Computed values

Within WC, a (110)-oriented film of Nb₂IrPd (roughly 8 Å in thickness, outermost Nb sites occupied by Ta) is found to have a density of states N(E) averaged over approximately EF ± 0.2 eV of 0.849 states/eV per atom.
Within MS-PBEl, CrCuAl in P4/nmm is found to have a density of states N(E) averaged over approximately EF ± 0.2 eV of 0.341 states/eV per atom.
Ag₂In₂Sn in P4/mbm was studied in optB86b-vdW (remark: doubtful), where its density of states N(E) averaged over approximately EF ± 0.2 eV equals 0.457 states/eV per atom.
Fe₃RhCo₂ in P4/mmm was studied in HSE, where its density of states N(E) averaged over approximately EF ± 0.2 eV equals 0.198 states/eV per atom, its spin polarisation near the Fermi level equals 5.49 % and its largest local spin magnetic moment μ_spin equals 3.490 μ_B.
Within GGA-PBEsol, the (001) surface of Sc4FeGa in C2/c (10.6 Å film) is found to have a density of states N(E) averaged over approximately EF ± 0.2 eV of 1.103 states/eV per atom.
Within r2SCAN+SOC, the (101) face of NbAu₄ in I4/mmm (11.4 Å thick film) is found to have a density of states N(E) averaged over approximately EF ± 0.2 eV of 0.540 states/eV per atom.
TaWMo in I4mm was studied in LDA, where its density of states N(E) averaged over approximately EF ± 0.2 eV equals 0.394 states/eV per atom and its ⟨vF⟩ equals 7.982 10⁵ m/s.
Within HSE, Rh8Ni in I4/mmm is found to have a density of states N(E) averaged over approximately EF ± 0.2 eV of 1.079 states/eV per atom.
Within HSE12, the (101) face of BaCo₂B₂ in I4/mmm (13.7 Å thick film) is found to have a density of states N(E) averaged over approximately EF ± 0.2 eV of 0.227 states/eV per atom.
The (100) surface of NbRhPtCu in I-4m2 (3.9 Å film) was studied in r²SCAN, where its density of states N(E) averaged over approximately EF ± 0.2 eV equals 0.456 states/eV per atom.
The (110) face of V₃Rh₂Pt in P4/mmm (3.8 Å thick film) was studied in r²SCAN, where its density of states N(E) averaged over approximately EF ± 0.2 eV equals 1.251 states/eV per atom.
The (101) face of NbSn₂ in I4/mcm (4.3 Å thick film) was studied in LDA, where its density of states N(E) averaged over approximately EF ± 0.2 eV equals 0.741 states/eV per atom.
Within GGA-PBEsol, the (112̄0) face of Co₂PtTe₆ in P3̄1m (10.0 Å thick film) is found to have a density of states N(E) averaged over approximately EF ± 0.2 eV of 0.664 states/eV per atom.
The (001) surface of In2BiTe in Cmcm (15.3 Å film) was studied in r²SCAN, where its density of states N(E) averaged over approximately EF ± 0.2 eV equals 0.236 states/eV per atom.
Within GGA-PBEsol, the (110) face of Nb₃IrPt₂ in P4/mmm (4.0 Å thick film) is found to have a density of states N(E) averaged over approximately EF ± 0.2 eV of 1.169 states/eV per atom.
Within r2SCAN+SOC, the (110) surface of Sc3Te2S2 in C2/m (10.7 Å film) is found to have a density of states N(E) averaged over approximately EF ± 0.2 eV of 0.267 states/eV per atom.
BaPdCuSb₂ in P4/nmm was studied in r²SCAN (remark: doubtful), where its density of states N(E) averaged over approximately EF ± 0.2 eV equals 0.353 states/eV per atom.
Mo₂Ru₅ in R3̄m was studied in GGA-PBEsol, where its density of states N(E) averaged over approximately EF ± 0.2 eV equals 1.143 states/eV per atom, its isotropic shear modulus μ (Hill approximation) equals 153.4 GPa, its isotropic Young's modulus in the Voigt–Reuss–Hill (VRH) scheme equals 395.7 GPa, its elastic constant C11 equals 538.9 GPa, its elastic constant C12 equals 215.2 GPa and its elastic constant C13 equals 181.0 GPa.
The (110) surface of Zr5Mo in P4/mmm (4.7 Å film) was studied in r²SCAN, where its density of states N(E) averaged over approximately EF ± 0.2 eV equals 1.250 states/eV per atom.
A (110)-oriented film of Sc₂PtSn (thickness ≈ 9 Å, indices referred to the ordered cell, Zr substituted for the outermost Sc) was studied in MS-B86bl, where its density of states N(E) averaged over approximately EF ± 0.2 eV equals 0.883 states/eV per atom.
Within GGA-PBEsol, the (101) face of ordered Mg₀.₂Zn₀.₈Zr in P4/mmm (13.0 Å thick film) is found to have a density of states N(E) averaged over approximately EF ± 0.2 eV of 0.846 states/eV per atom.
The (001) surface of NbPtSi in Pnma (11.0 Å film) was studied in HSE, where its density of states N(E) averaged over approximately EF ± 0.2 eV equals 0.496 states/eV per atom.
Within HSE, Nb₅S₄ in I4/m is found to have a density of states N(E) averaged over approximately EF ± 0.2 eV of 0.401 states/eV per atom.
Within HSE, LaRh₂P₂ in I4/mmm is found to have a density of states N(E) averaged over approximately EF ± 0.2 eV of 0.307 states/eV per atom.